Compound, Symmetry, Method, Remark, Heat of formation [eV/atom]
tetragonal VCuGa₂, P4/mmm, RPA@r²SCAN, doubtful: it includes the strain energy of another functional's geometry, -0.22